Task: estimate the PBE result for MgSiN2 [P3m1, #156].
Answer: cell volume per atom 11 Å³ per atom

Q: What does PBEsol give for cubic perovskite LiWO3 [Pm-3m, #221]?
A: The frequency of the lowest Γ-point optical mode (negative values denote imaginary frequencies) is -187.9 1/cm.

Task: estimate the PBEsol result for CoVO4 [Cmmm, #65].
Answer: cell volume per atom 9 Å³ per atom

Task: estimate the rVV10 result for W3MoO8 [P-6m2].
Answer: frequency of the lowest Γ-point optical mode (negative values denote imaginary frequencies) 16.29 1/cm